DFT results

Crystal & Symmetry & Case & Method & Remark & Result \\
\hline
PdxIr1−xF4 (x = 0.75) & No. 43 & random alloy & r²SCAN & - & mean abs. μ_spin in Ir spheres 0.52 μB \\
BiFe0.75Al0.25O3 & R3c & random alloy & r²SCAN+U & - & mean abs. μ_spin in Fe spheres 3.89 μB; mean abs. μ_spin in O spheres 0.06 μB \\
CoNiMnGa & No. 225 & random alloy & r²SCAN & - & mean abs. μ_spin in Co spheres 1.27 μB; mean abs. μ_spin in Ni spheres 0.60 μB; mean abs. μ_spin in Mn spheres 3.37 μB; mean abs. μ_spin in Ga spheres 0.06 μB \\
VxSn1−xO2 (x = 0.625) & No. 65 & random alloy & r²SCAN+U & The cell didn't keep the structure that is given, since the atoms of one kind of site moved 0.21 Å together, so its values are those of a distorted form & mean abs. μ_spin in V spheres 0.83 μB \\